According to GLLB-SC, GeSiO4 [No. 5] (+0.8% biaxial strain in the (001) plane) has an electron effective mass of 0.65 m_e.
According to PBE, Ba2HfZrO6 [No. 123] has an electron effective mass of 0.49 m_e.